Calculated properties

HSE06 hybrid DFT gives Ca2AgSn (space group P4/mmm) (remark: doubtful) an average Fermi velocity of 7.333 10⁵ m/s.
GFN1-xTB (tight binding) predicts that Al3PAs2 (space group P3m1) (-1% uniaxial strain along [1-100]) has an E_strain of 0.582 meV per atom and a uniaxial stress (tension positive) of -0.865 GPa.
DFT (PBEsol) predicts that TaTiW2 (space group Fm-3m) has an elastic stiffness constant C44 of 72.58 GPa, a direction-averaged ωp of 8.274 eV, a mean ρ0 × λ over crystal directions of 4.668 10⁻¹⁶ Ω m², a ν (Hill average) of 0.364, an isotropic aggregate VP of 4.598 km s⁻¹ and a transverse wave speed cT in a polycrystalline solid of 2.126 km s⁻¹.
DFT (PBEsol) gives NbCoSi (space group F-43m) (on the lattice of VCoSi) a maximum local spin moment of 0.000 μ_B.